LDA run on Nb1 S2, neutral sulfur monovacancy (V_S) in a sheet, 36-site supercell finished: work function φ = 6.08 eV
PET-OMAD-S (machine-learned potential) run on tetragonal B2 Mo3 [P4/mbm, tetragonal], (100) slab, film thickness 12.1 Å finished: surface energy per unit area = 3.35 J m⁻²
PBEsol run on CeCo2Si2 [I4/mmm], (100) surface, 3.9 Å film finished: work function φ = 3.98 eV
r2SCAN run on Ge1 Ni1 Pd1 Si1, (100) surface slab, thickness t ≈ 8 Å (ordered-cell indices), Ta substitution at the outermost Ge sites finished: DOS within ~0.2 eV of EF = 0.495 states/eV per atom
PBE run on rhombohedral ordered Sn0.25Ge0.125Si0.625 [R3m, rhombohedral], boron incorporated on the silicon sublattice (B_Si) (site 5 of 5), substituted fraction x = 1/20 finished: substitution energy E_sub = 1.02 eV
r2SCAN run on monoclinic C1 Hf4 N3 [C2/m, monoclinic], (010) slab, film thickness 8.1 Å finished: calculated band gap = 0.00 eV
HSE06@PBE run on zincblende MgO finished: calculated band gap = 5.06 eV; vs observed: MgO (Fm-3m): band gap 7.8 eV (direct)
MACE-MPA-0 (machine-learned potential) run on Se2 Zr1, bismuth incorporated on the zirconium sublattice (Bi_Zr) in a sheet, substituted fraction x = 1/12 finished: substitution energy E_sub = 3.26 eV